{"compound": "amorphous SiO2 with 4.1 OH per nm²", "system": "band of the antisymmetric C-H stretch of CH3 bonded to N (the higher in wavenumber of 2 such; one mode per cell) at the reacting site after the step (O)2Hf(NEtMe)2* + H2O → (O)2Hf(NEtMe)(OH)* + HNEtMe (earlier: Hf(NEtMe)4 binds at O-H and loses NEtMe as HNEtMe, then the grafted group loses NEtMe as HNEtMe to another O-H), 1.5 nm² cell", "method": "DFT (PBEsol)", "remark": "not checked against measurements; one small patch, and a learned potential made the glass; the product may have lower forms; rough, from few k-points", "infrared intensity (per cell, summed over both in-plane directions) [km/mol]": 17}